DFT results

MoW4Nb (C2/m, #12), (1 0 0) surface plane, 3.9 Å film by GGA-PBEsol -> work function 4.4 eV
HgZn2MgTe4 (I-4, #82) by SCAN+rVV10 -> mean electron effective mass 0.09 electron masses
AlCuCr (P4/nmm, #129), Zn-for-Al substitution (ZnAl), 1 in 8 by optB86b-vdW (remark: doubtful: it includes the strain energy of another functional's geometry) -> substitution energy 0.6 eV
YLaS3 (P2_1/m, #11), (1 1 0) surface plane, 10.6 Å film by HSE -> calculated smallest direct gap 2.404 eV